First-principles data

HfZrBiSb, (11-20) film, about 10 Å thick | HSE | E_vac − E_F 3.92 eV
Bi3Te4, I_Te center (6-fold site) in a sheet, dopant: I, 6.25% | HSE | E_vac − E_F 4.34 eV
ordered Ba2.5Ca0.5Mg2 (101) surface [P4/mmm, tetragonal], 4.2 Å thick film | HSE | E_vac − E_F 2.61 eV
PdAu2Sn4 (010) surface [C2/m, monoclinic], 10.4 Å thick film | r2SCAN+SOC | E_vac − E_F 4.53 eV
PdAuSb2 (10-10) surface [P-3m1, trigonal], 7.4 Å thick film | LDA+SOC | E_vac − E_F 4.93 eV
KAu3Sn3 (100) surface [Pmmn, orthorhombic], 7.0 Å thick film | r²SCAN | E_vac − E_F 3.64 eV
TiAl12 (001) surface [Im-3, cubic], 3.8 Å thick film | HSE | E_vac − E_F 4.23 eV
Mg2Sc2Pd (110) surface [I4/mmm, tetragonal], 9.2 Å thick film | r²SCAN | E_vac − E_F 3.50 eV
VPt4Pd2 (110) surface [C2/m, monoclinic], 7.0 Å thick film | rev-vdW-DF2 | E_vac − E_F 5.32 eV
Sc3As2S, (010) film, around 8 angstroms thick, outermost scandium swapped out for gallium | BEEF-vdW (remark: doubtful) | E_vac − E_F 5.14 eV
Hf2ZrRhAu2Al3 [Amm2], (010) surface, 5.8 Å film | r²SCAN | E_vac − E_F 3.58 eV
SrPd2Sb2, (100) film, about 14 Å thick | HSE | E_vac − E_F 4.15 eV
pyrite PdN2 (001) surface [Pa-3, cubic], 9.7 Å thick film | vdW-DF-C09 | E_vac − E_F 4.39 eV
MoSiC2 (11-20) surface [R3m, rhombohedral], 6.2 Å thick film | GGA-PBEsol | E_vac − E_F 4.68 eV
SrNiGeN [P4/nmm], (100) surface, 5.6 Å film | HSE | E_vac − E_F 3.23 eV
RuS, V_S^{×} center in a sheet, simulation box of 36 atoms | WC | E_vac − E_F 4.90 eV
Rh2CuAl8 (010) surface [C2/m, monoclinic], 13.6 Å thick film | r²SCAN | E_vac − E_F 4.37 eV
Mg2RuSn [P63/mmc], (0001) surface, 8.6 Å film | HSE | E_vac − E_F 3.23 eV
HfNb2VC4 (100) surface [I4/mmm, tetragonal], 6.6 Å thick film | GGA-PBEsol | E_vac − E_F 3.53 eV
Ti4Ir3, (10-10) film, about 13 Å thick, with Zr for the outermost Ti | r²SCAN | E_vac − E_F 3.35 eV
Ta3Nb2Fe (010) surface [Cmmm, orthorhombic], 13.5 Å thick film | HSEsol (remark: doubtful) | E_vac − E_F 4.79 eV
CoPtPdNi (100) surface [I-4m2, tetragonal], 7.5 Å thick film | GGA-PBEsol | E_vac − E_F 5.17 eV
Ta2AlO6 (100) surface [P4_2/mnm, tetragonal], 4.6 Å thick film | r²SCAN | E_vac − E_F 3.89 eV
CoAl3 (100) surface [P4_2/mnm, tetragonal], 9.3 Å thick film | LDA | E_vac − E_F 4.45 eV
Zr2RhAu6 (001) surface [C2/m, monoclinic], 18.7 Å thick film | HSE | E_vac − E_F 4.62 eV
Ag6Cu (11-20) surface [R-3m, rhombohedral], 7.1 Å thick film | HISS | E_vac − E_F 4.05 eV
Hf2Zn2Ga (110) surface [Cmmm, orthorhombic], 4.0 Å thick film | r²SCAN | E_vac − E_F 4.16 eV
Zr2ZnIn [I4/mmm], (100) surface, 10.8 Å film | GGA-PBEsol | E_vac − E_F 3.90 eV
Sn2Se3 [R-3m, rhombohedral], sheet, number of layers: 3 | LDA | E_vac − E_F 5.27 eV
Ti3CoS6 (11-20) surface [R-3, rhombohedral], 11.5 Å thick film | HSE | E_vac − E_F 5.26 eV
RuIr3 (111) surface [Pm-3m, cubic], 6.6 Å thick film | HSE | E_vac − E_F 5.11 eV
Zn6InGa8 (0001) surface [R-3, rhombohedral], 9.4 Å thick film | r²SCAN | E_vac − E_F 4.14 eV